First-principles data

Q: What does DFT-HSE06 give for La on Dy's site in Dy2O3 [Ia-3] (on the 8a site with 6 O neighbours at a mean 2.28 Å, with the pure elements as reservoirs) (remark: a hybrid suits this metal reservoir poorly; the guest's 4f shell is frozen; not checked against measurements)?
A: The formation energy with Fermi level in mid gap is 0.59 eV, the most stable charge with Fermi level in mid gap is 0.00 e, the formation energy with Fermi level at valence band top (charge 0) is 0.59 eV and the formation energy with Fermi level at valence band top (charge -1) is 5.93 eV.

Task: estimate the r2SCAN+rVV10 result for an O atom (in OH; bonded to H, and to 3 Mo of the surface; one of 2 alike) of reacted H2O2 (split into 2 × OH (on Mo)) on Mo(110), with half a layer of O in threefold hollows (2×1) (coverage 0.89 per nm²) (remark: other products may be lower).
Answer: bond length O-H 0.97 Å, shortest bond length O-Mo (to the surface) 2.11 Å, longest bond length O-Mo (to the surface) 2.25 Å and height above the adsorbate-free surface's top heavy atom 0.3 Å